{"formula": "cubic Ba₂SnRuO₆", "sg": "Fm3̄m", "xc": "RPBE", "net spin moment [μB per atom]": 0.27}
{"formula": "trigonal MoVSSe₃", "sg": "P3m1", "case": "(0001) in-plane biaxial strain of +2%", "xc": "DFT-PBEsol", "net spin moment [μB per atom]": 0.11}
{"formula": "rhombohedral GdCo₃Ga₉", "sg": "R32", "xc": "PBE+U", "net spin moment [μB per atom]": 0.00}
{"formula": "monoclinic FeTl₂F₈", "sg": "P2₁/c", "xc": "DFT-r2SCAN", "net spin moment [μB per atom]": 0.43}